Calculated properties

Task: estimate the DFT-HSE06 result for Hf4 In1 Ru5 (P4/mmm, tetragonal).
Answer: C33 379.4 GPa, C44 94.62 GPa, isotropic Poisson ratio (VRH) 0.269, polycrystalline longitudinal sound velocity 5.199 km/s, transverse sound velocity v_t of the polycrystalline aggregate 2.924 km/s and Debye temperature (elastic) 378.8 K

Q: What does DFT-r2SCAN give for Co1 Fe2 Ni1 (P4/mmm, tetragonal) (remark: doubtful: it includes the strain energy of another functional's geometry)?
A: The formation energy from the elements is -0.1 eV atom⁻¹.

Q: What does DFT-r2SCAN give for Hg1 Pb3 S4 (P-43m, cubic)?
A: The mean atomic volume is 33 Å3/atom.

Task: estimate the DFT-r2SCAN result for As1 Li3 S1 Se3 (Cc, monoclinic).
Answer: theoretical density 3.923 g/cm³, mean NN distance 2.459 Å, cell length a 8.824 Å, lattice constant b 6.654 Å, length of lattice vector c 10.52 Å and cell angle beta (conventional cell) 90.11 degrees

Q: What does DFT-HSE06 give for Al2 Ga1 P3 (Cc, monoclinic) (+2% [100] uniaxial strain, lateral dimensions fixed)?
A: The computed lowest direct bandgap is 2.699 eV, the harmonic average of the effective mass of holes over crystal directions is 0.310 m_e, the E(ε) − E(0) is 4.142 meV per atom and the σ_uniaxial (tensile > 0) is 3.329 GPa.

Task: estimate the DFT-PBEsol result for Pt7Pb (Fm-3m) (-2% biaxial strain in the (110) plane) (remark: doubtful: the average over energy may be far from the value at the Fermi level itself, and can even change the other way).
Answer: density of states N(E) averaged over approximately E_F ± 0.2 eV 1.060 states/eV per atom

Q: What does LAK give for Ba1 O8 Zn7 (P3m1, trigonal)?
A: The computed lowest direct bandgap is 1.615 eV.

Q: What does TM give for C4 Cr2 Mo1 Ta1 (Cm, monoclinic) (remark: doubtful: it includes the strain energy of another functional's geometry)?
A: The energy relative to the Pmm2 ordering with 44% unlike pairs is -4.549 meV per atom.

Q: What does PET-OMat-S (machine-learned potential) give for Al7 Bi1 P2 Sb4 (R3m, rhombohedral)?
A: The modulus of rigidity (Hill average) is 29.05 GPa, the Hill-averaged Young's modulus is 73.57 GPa, the C11 is 94.19 GPa, the C12 is 33.06 GPa, the C13 is 27.35 GPa and the C33 is 108.3 GPa.

Task: estimate the DFT-HSE06 result for Ba2 Fe1 O6 Pt1 (Fm-3m, cubic) (under biaxial strain of +1.6% in the (110) plane).
Answer: highest spin moment of any atom 4.128 Bohr magnetons

Q: What does DFT (LDA) give for a two-dimensional structure of Ga3 Se4 Te2 Tl3 (remark: doubtful)?
A: The conduction band minimum below the vacuum level is 4.9 eV.

Q: What does HSE06@PBE give for lead metaantimonate (P-31m, trigonal) (-0.75% strain applied along the [1-100] axis)?
A: The computed lowest direct bandgap is 3.508 eV.